First-principles data

When SrMgAgZn2 in Imm2 is calculated with r2SCAN meta-GGA, the spectral extent of optical hyperbolicity is 0.00 eV and the average imaginary part of the interband relative permittivity (800–2500 nm) is 34.
When ordered Mg2In0.5Ga2.5 in P4/mmm is calculated with r2SCAN meta-GGA, the spectral extent of optical hyperbolicity is 0.00 eV and the average imaginary part of the interband relative permittivity (800–2500 nm) is 50.
When Y2Mg3Cu in P63/mmc is calculated with r2SCAN meta-GGA, the spectral extent of optical hyperbolicity is 0.00 eV and the average imaginary part of the interband relative permittivity (800–2500 nm) is 44.
When Y3RhZn in Fmmm is calculated with r2SCAN meta-GGA, the spectral extent of optical hyperbolicity is 0.00 eV and the average imaginary part of the interband relative permittivity (800–2500 nm) is 40.
When CaAu2Zn6 in P4/mmm is calculated with r2SCAN meta-GGA, the spectral extent of optical hyperbolicity is 0.00 eV and the average imaginary part of the interband relative permittivity (800–2500 nm) is 47.
When HoCuGe in P63/mmc is calculated with r2SCAN meta-GGA, the spectral extent of optical hyperbolicity is 0.18 eV and the average imaginary part of the interband relative permittivity (800–2500 nm) is 27.
When Sr3Mg2Zn4 in C2/m is calculated with r2SCAN meta-GGA, the spectral extent of optical hyperbolicity is 0.00 eV and the average imaginary part of the interband relative permittivity (800–2500 nm) is 42.
We ran r2SCAN meta-GGA on Mg2Au4GaSn in R-3m and found that its spectral extent of optical hyperbolicity is 0.00 eV and its average imaginary part of the interband relative permittivity (800–2500 nm) is 66.
We ran r2SCAN meta-GGA on Zr5CS5 in C2/m and found that its spectral extent of optical hyperbolicity is 0.60 eV and its average imaginary part of the interband relative permittivity (800–2500 nm) is 15.
We ran r2SCAN meta-GGA on SrCu2GaAl in Imm2 and found that its spectral extent of optical hyperbolicity is 0.00 eV and its average imaginary part of the interband relative permittivity (800–2500 nm) is 30.
We ran r2SCAN meta-GGA on Sc2Pd2Au in C2/c and found that its spectral extent of optical hyperbolicity is 0.00 eV and its average imaginary part of the interband relative permittivity (800–2500 nm) is 35.
We ran r2SCAN meta-GGA on kappa-phase Zr9Mo4Co and found that its spectral extent of optical hyperbolicity is 0.00 eV and its average imaginary part of the interband relative permittivity (800–2500 nm) is 61.